Simulation summary

(Y, H) co-doped anatase TiO₂ (1 Y_Ti + 1 H_i in 8 f.u.), lowest-energy configuration found, zero stress; DFT-LDA (remark: the same calculation in r2SCAN+rVV10 missed its lab check; these methods wrongly put other TiO2 phases below rutile); ΔE_tot w.r.t. the rutile-type phase: -23.9 meV per formula unit